DFT results

We ran r2SCAN+rVV10 with HSE06 band edges on GeS on MgPSe3 and found that its ΔE_c (GeS relative to MgPSe3) is 0.457 eV.
We ran r2SCAN+rVV10 with HSE06 band edges on GaAs(110) (F-43m)/Dy2O2Te(103) (I4/mmm) (remark: 4f levels left out) and found that its ΔE_v (GaAs relative to Dy2O2Te) is 0.218 eV and its ΔE_c (GaAs relative to Dy2O2Te) is -0.143 eV.
When Im-3m Cr(110) on Fd-3m MgSc2S4(110) is calculated with r2SCAN+rVV10, the minimum distance across the interface d_min is 2.31 Å and the potential step due to the interface dipole is 0.559 eV.
When Cmcm Y3Ge4(001) on Pmc21 AlInN2(010) [wurtzite (10-10)] is calculated with r2SCAN+rVV10, the minimum distance across the interface d_min is 2.16 Å and the potential step due to the interface dipole is 0.0128 eV.
When R-3m Bi2Se3(0001) on P63/mmc MoS2(0001) is calculated with r2SCAN+rVV10 with HSE06 band edges, the ΔE_v (Bi2Se3 relative to MoS2) is -0.149 eV and the ΔE_c (Bi2Se3 relative to MoS2) is -1.37 eV.
We ran r2SCAN+rVV10 with HSE06 band edges on a HfC(100) (Fm-3m)/BAs(110) (F-43m) Schottky contact (remark: this method failed a lab check: a barrier's change between two metals on one substrate) and found that its n-type Schottky barrier is 1.62 eV and its p-type Schottky barrier is 0.134 eV.
When the LaNi2(100) (Fd-3m)/CaS(100) (Fm-3m) interface is calculated with r2SCAN+rVV10, the minimum distance across the interface d_min is 2.25 Å and the potential step due to the interface dipole is 1.09 eV.
When Pnma NiSi(001) on P-4m2 InGaP2(100) [zincblende (110)] is calculated with r2SCAN+rVV10 (remark: this method failed a lab check: work of separation), the work of separation per unit area is 1.69 J/m².
We ran HSE06 + SOC on Si0.875Sn0.125/Si0.21875Ge0.78125, pseudomorphic on Ge(001) and found that its calculated band gap of Si0.21875Ge0.78125 is 0.813 eV.
We ran r2SCAN+rVV10 with HSE06 band edges on a TiN(100) (Fm-3m)/Si(100) (Fd-3m) Schottky contact (remark: this method failed a lab check: a barrier's change between two metals on one substrate) and found that its n-type Schottky barrier is 0.652 eV and its p-type Schottky barrier is 0.464 eV. Experimentally, TiN on Si has a Schottky barrier for electrons of 0.49 eV (n-type) and a Schottky barrier for holes of 0.69 eV (p-type, as-deposited reactively sputtered TiN film).
We ran r2SCAN+rVV10 on the Ta(110) (Im-3m)/Si3Ge(112) (P-4m2) [diamond structure (110)] interface (remark: this method failed a lab check: work of separation) and found that its work of separation per unit area is 3.82 J/m².
When FeC2N2S2 (2L) is calculated with r2SCAN+rVV10 (remark: this method failed a lab check: normal stiffness), the perpendicular interlayer spring constant per unit area (k_⊥) is 46.8 GPa/nm.